Computed values

1. Li2VFeS4 (#12): SevenNet-0 (machine-learned potential) volume per atom 15.0 Å³ per atom